wurtzite Ga0.67Sc0.33N(0001) film sandwiched between Nb-terminated NbN(111) electrodes under short-circuit conditions, 8-cation-plane alloy film, zigzag-chain minority-cation order, NbN (rock salt) strained to match, abrupt contacts, single-domain state, planes indexed from the contact P points away from / r2SCAN+rVV10 (remark: not checked against measurements; the electrode is strained by up to 6.2%) / mean cation Bader charge in cation plane 1 1.66 e / mean cation Bader charge in cation plane 2 1.70 e / mean cation Bader charge in cation plane 3 1.70 e / mean cation Bader charge in cation plane 4 1.70 e / mean cation Bader charge in cation plane 5 1.70 e / mean cation Bader charge in cation plane 6 1.70 e
short-circuited Pt(111)/wurtzite Al0.67Sc0.33N(0001)/Pt(111) capacitor, monodomain layer 16 cation planes thick, lower-fraction cation ordered into zigzag chains, abrupt junctions, fcc Pt strained to be commensurate with the layer, plane index rising toward the interface P points to / r2SCAN+rVV10 (remark: not checked against measurements) / mean cation Bader charge in cation plane 1 2.23 e / mean cation Bader charge in cation plane 2 2.23 e / mean cation Bader charge in cation plane 3 2.23 e / mean cation Bader charge in cation plane 4 2.23 e / mean cation Bader charge in cation plane 5 2.23 e / mean cation Bader charge in cation plane 6 2.23 e
shorted metal-ferroelectric-metal structure of Pca2_1 Hf0.5Zr0.5O2(111) with Ru(0001) as top and bottom electrodes, 6 cation planes thick, ordered alloy, hcp Ru strained to fit the film, abrupt single-domain model, polarization counted from cubic fluorite, with 1/2 O removed and 1/2 N added for each outermost cation at its top interface, polarized away from the top interface, planes counted from the interface that the polarization points away from / r2SCAN+rVV10 (remark: not checked against measurements) / mean cation Bader charge in cation plane 1 2.54 e / mean cation Bader charge in cation plane 2 2.67 e / mean cation Bader charge in cation plane 3 2.67 e / mean cation Bader charge in cation plane 4 2.67 e / mean cation Bader charge in cation plane 5 2.67 e / mean cation Bader charge in cation plane 6 2.51 e
thin-film Al0.67Sc0.33N(0001) capacitor (wurtzite phase, RuO2-terminated SrRuO3(001) electrodes, short-circuited), 8 cation planes thick, ordered alloy with zigzag chains of the rarer cation, cubic perovskite SrRuO3 strained to fit the film, single domain, planes counted from the interface that the polarization points away from / r2SCAN+rVV10 (remark: not checked against measurements; the electrode is strained by up to 6.2%; an electrode reconstructed; an interface reacted) / mean cation Bader charge in cation plane 1 2.25 e / mean cation Bader charge in cation plane 2 2.23 e / mean cation Bader charge in cation plane 3 2.23 e / mean cation Bader charge in cation plane 4 2.23 e / mean cation Bader charge in cation plane 5 2.23 e / mean cation Bader charge in cation plane 6 2.22 e
polar o-phase (Pca21) Hf0.5Zr0.5O2 (111) layer between two grounded Ir (111) contacts, cation-ordered monodomain film of 6 cation layers, fcc Ir electrodes strained to the film lattice, sharp interfaces, P relative to cubic fluorite, layer index increasing along P / r2SCAN+rVV10 (remark: not checked against measurements) / mean cation Bader charge in cation plane 1 2.60 e / mean cation Bader charge in cation plane 2 2.67 e / mean cation Bader charge in cation plane 3 2.67 e / mean cation Bader charge in cation plane 4 2.67 e / mean cation Bader charge in cation plane 5 2.67 e / mean cation Bader charge in cation plane 6 2.55 e
m-phase (P21/c) ZrO2(001) capacitor with W(110) top and bottom electrodes shorted together, 8 cation planes thick, clamped to the polar phase's lattice, twofold axis a along the polar phase's long axis, bcc W strained to fit the film, abrupt single-domain model, planes counted from an interface, mean of both sides / r2SCAN+rVV10 (remark: not checked against measurements) / mean cation Bader charge in cation plane 1 2.35 e / mean cation Bader charge in cation plane 2 2.67 e / mean cation Bader charge in cation plane 3 2.67 e / mean cation Bader charge in cation plane 4 2.67 e
wurtzite AlN(0001) thin film sandwiched between WSi2(110) electrodes under short-circuit conditions, 8 cation planes thick, tetragonal WSi2 strained to fit the film, abrupt single-domain model, planes counted from the interface that the polarization points away from / r2SCAN+rVV10 (remark: not checked against measurements; an electrode reconstructed) / mean cation Bader charge in cation plane 1 2.39 e / mean cation Bader charge in cation plane 2 2.40 e / mean cation Bader charge in cation plane 3 2.40 e / mean cation Bader charge in cation plane 4 2.40 e / mean cation Bader charge in cation plane 5 2.40 e / mean cation Bader charge in cation plane 6 2.40 e
shorted metal-ferroelectric-metal structure of Pca2_1 Hf0.5Zr0.5O2(001) with W(110) as top and bottom electrodes, 8 cation planes thick, ordered alloy, at +2% biaxial strain, bcc W strained to fit the film, abrupt single-domain model, polarization counted from cubic fluorite, planes counted from the interface that the polarization points away from / r2SCAN+rVV10 (remark: not checked against measurements) / mean cation Bader charge in cation plane 1 2.43 e / mean cation Bader charge in cation plane 2 2.67 e / mean cation Bader charge in cation plane 3 2.67 e / mean cation Bader charge in cation plane 4 2.67 e / mean cation Bader charge in cation plane 5 2.67 e / mean cation Bader charge in cation plane 6 2.67 e
short-circuited IrAl(110)/Hf0.5Zr0.5O2(001)/IrAl(110) capacitor with a ferroelectric Pca2_1 film, 8 cation planes thick, ordered alloy, CsCl-type IrAl strained to fit the film, abrupt single-domain model, polarization counted from cubic fluorite, planes counted from the interface that the polarization points away from / r2SCAN+rVV10 (remark: not checked against measurements) / mean cation Bader charge in cation plane 1 2.54 e / mean cation Bader charge in cation plane 2 2.67 e / mean cation Bader charge in cation plane 3 2.67 e / mean cation Bader charge in cation plane 4 2.67 e / mean cation Bader charge in cation plane 5 2.67 e / mean cation Bader charge in cation plane 6 2.67 e
short-circuited MoN(0001)/ZrO2(001)/MoN(0001) capacitor with a polar Pca2_1 film and N-terminated electrodes, 8 cation layers in the film, MoN (NiAs prototype) strained to the film's in-plane lattice, sharp-interface monodomain model, P defined with respect to cubic fluorite, layers indexed from tail to head of P / r2SCAN+rVV10 (remark: not checked against measurements; the electrode is strained by up to 7.6%; an electrode reconstructed) / mean cation Bader charge in cation plane 1 2.65 e / mean cation Bader charge in cation plane 2 2.67 e / mean cation Bader charge in cation plane 3 2.67 e / mean cation Bader charge in cation plane 4 2.68 e / mean cation Bader charge in cation plane 5 2.68 e / mean cation Bader charge in cation plane 6 2.68 e
ferroelectric t-BaTiO3(001) (P4mm) between (001)-oriented platinum plates with no voltage across them, 13 cation planes thick, ending in BaO, fcc Pt strained to fit the film, abrupt single-domain model, planes counted from the interface that the polarization points away from / r2SCAN+rVV10 (remark: not checked against measurements) / mean cation Bader charge in cation plane 1 1.50 e / mean cation Bader charge in cation plane 2 2.26 e / mean cation Bader charge in cation plane 3 1.57 e / mean cation Bader charge in cation plane 4 2.28 e / mean cation Bader charge in cation plane 5 1.57 e / mean cation Bader charge in cation plane 6 2.28 e
t-BaTiO3(001) (space group P4mm) between Ru-terminated RuAl(001) electrodes in short circuit, 16 cation planes thick, ending in TiO2 below and BaO above, CsCl-type RuAl strained to fit the film, abrupt single-domain model, polarized away from the top interface, planes counted from the interface that the polarization points away from / r2SCAN+rVV10 (remark: not checked against measurements; the electrode is strained by up to 5.9%) / mean cation Bader charge in cation plane 1 1.45 e / mean cation Bader charge in cation plane 2 2.26 e / mean cation Bader charge in cation plane 3 1.56 e / mean cation Bader charge in cation plane 4 2.28 e / mean cation Bader charge in cation plane 5 1.56 e / mean cation Bader charge in cation plane 6 2.29 e